First-principles data

Ta4CoSi (space group P4/mcc), neutral Ta vacancy, 24-atom cell, from the pure elements by PET-MAD-S 1.6 (machine-learned potential) -> defect formation energy 3.6 eV
tetragonal Mg5In4Ga (space group P4/mmm, #123), neutral V_Mg defect (site 3 of 3), supercell size: 40 atoms, reference: pure elements by SOGGA (remark: doubtful: it includes the strain energy of another functional's geometry) -> defect formation energy 0.9 eV
rhombohedral SnSiO3 (space group R-3, #148), neutral V_Sn defect, supercell size: 30 atoms, reference: pure elements by r²SCAN -> defect formation energy 5.4 eV
tetragonal Sr2Cu2SSeF2 (space group P4mm, #99), neutral V_F defect, supercell size: 32 atoms, reference: pure elements by HSE06 (remark: doubtful: it includes the strain energy of another functional's geometry) -> defect formation energy 6.6 eV
ZrSe2 (space group P63/mmc), neutral Se vacancy (site 2 of 2), 36-atom cell, Se-rich by HSE06+D3(BJ) (remark: doubtful: it includes the strain energy of another functional's geometry) -> defect formation energy 2.5 eV
tetragonal MgWPd6 (space group P4/mmm, #123), neutral Mg_Pd defect (next to 2 Mg, 8 Pd and 2 W), supercell size: 32 atoms, reference: pure elements by PBEsol -> defect formation energy 0.4 eV
cubic Fr2LiInCl6 (space group Fm-3m, #225), neutral Kr_i defect, supercell size: 40 atoms, reference: pure elements by r²SCAN -> defect formation energy 2.8 eV
Sr8AuAs5 (space group I-4), neutral C interstitial, 28-atom cell, from the pure elements by MACE-MPA-0 (machine-learned potential) -> defect formation energy 3.0 eV
orthorhombic Nb7Mo5 (space group Cmmm, #65), neutral V_Mo defect (next to 8 Nb), molybdenum-rich, 24 atoms/cell by PBEsol -> defect formation energy 3.2 eV
tetragonal Sc2ZrGaN (space group P4/mmm, #123), neutral V_Ga defect, supercell size: 40 atoms, reference: pure elements by r2SCAN+SOC (remark: doubtful: it includes the strain energy of another functional's geometry) -> defect formation energy 4.0 eV
trigonal MgRhGa (space group P31m, #157), neutral V_Ga defect, supercell size: 27 atoms, reference: pure elements by r²SCAN -> defect formation energy 1.8 eV
hexagonal ScZn2 (space group P-62m, #189), neutral V_Sc defect, scandium-rich, 27 atoms/cell by PBEsol -> defect formation energy 2.7 eV
Sn4AsSeS2 (space group P2/m), neutral S vacancy (site 1 of 2), 32-atom cell, from the pure elements by r2SCAN+rVV10 -> defect formation energy 1.6 eV
HfTiMo2N2 (space group Pm), neutral Mo vacancy (site 1 of 2), 24-atom cell, from the pure elements by r²SCAN -> defect formation energy 2.2 eV
cubic Cu4I3Cl (space group P-43m, #215), neutral V_Cu defect, supercell size: 32 atoms, reference: pure elements by PET-OMAD-S (machine-learned potential) -> defect formation energy -0.6 eV
Sb4STe5, neutral S_Sb defect (site 3 of 4) in a sheet, supercell size: 20 atoms, reference: pure elements by PBEsol -> defect formation energy 1.1 eV
hexagonal Pd6InSb (space group P-6m2, #187), neutral N_i defect, supercell size: 24 atoms, reference: pure elements by HSE06 (remark: doubtful: it includes the strain energy of another functional's geometry) -> defect formation energy 3.1 eV
Mg2VI6 (space group P-31m), neutral I-on-Mg antisite, 27-atom cell, from the pure elements by r2SCAN+D3(BJ) (remark: doubtful) -> defect formation energy 5.3 eV
rhombohedral ScAlCl6 (space group R3, #146), neutral V_Cl defect (site 2 of 2), supercell size: 32 atoms, reference: pure elements by r2SCAN+D3(BJ) -> defect formation energy 4.4 eV
Hf6RuAl2 (space group P-62m), neutral Ru-on-Hf antisite (13-fold site), 27-atom cell, from the pure elements by LAK (remark: doubtful: it includes the strain energy of another functional's geometry) -> defect formation energy 0.0 eV
rhombohedral ScV2AlO6 (space group R3, #146), neutral v_V defect (site 2 of 2), supercell size: 40 atoms, reference: pure elements by PBEsol -> defect formation energy 2.1 eV
orthorhombic Fe2Pd6Au (space group Fmmm, #69), neutral V_Pd defect (next to 2 Au, 2 Fe and 8 Pd), supercell size: 27 atoms, reference: pure elements by PET-OMat-S (machine-learned potential) -> defect formation energy 1.4 eV
tetragonal Ba2MgAu4Zn3 (space group P-4m2, #115), neutral V_Zn defect (4-fold site), supercell size: 30 atoms, reference: pure elements by PBEsol -> defect formation energy 0.9 eV
Hf3SSeTe4 (space group P3m1), neutral Hf vacancy (next to 3 S), 36-atom cell, from the pure elements by OFR2 (remark: doubtful: it includes the strain energy of another functional's geometry) -> defect formation energy 4.8 eV
rhombohedral MgGa2Te4 (space group R-3m, #166), neutral Te_Mg defect, supercell size: 28 atoms, reference: pure elements by r2SCAN+D3(BJ) (remark: doubtful) -> defect formation energy 3.6 eV
trigonal Mg3Y3Pt2Al (space group P31m, #157), neutral V_Pt defect, supercell size: 54 atoms, reference: pure elements by PET-OMAD-S (machine-learned potential) -> defect formation energy 3.0 eV
tetragonal Nb2CrPt9 (space group P4/mmm, #123), neutral V_Nb defect, supercell size: 24 atoms, reference: pure elements by r²SCAN -> defect formation energy 2.8 eV
tetragonal Mg6VZnO8 (space group P4/mmm, #123), neutral v_Mg defect (site 3 of 3), supercell size: 32 atoms, reference: pure elements by r²SCAN -> defect formation energy 2.9 eV
hexagonal Ba3SnN (space group P6_3/mmc, #194), neutral V_Ba defect, supercell size: 30 atoms, reference: pure elements by r²SCAN -> defect formation energy 3.0 eV
trigonal Mg2Zn4S5Te (space group P3, #143), neutral V_Zn defect (next to 4 S), supercell size: 36 atoms, reference: pure elements by HSE06 (remark: doubtful: it includes the strain energy of another functional's geometry) -> defect formation energy 5.5 eV
cubic Sc3ZrO (space group Pm-3m, #221), neutral V_O defect, supercell size: 35 atoms, reference: pure elements by MACE-MPA-0 (machine-learned potential) -> defect formation energy 5.7 eV
Hf5CrN6 (space group P2/m), neutral Hf vacancy (site 1 of 3), 24-atom cell, from the pure elements by PET-OMat-S (machine-learned potential) -> defect formation energy 2.2 eV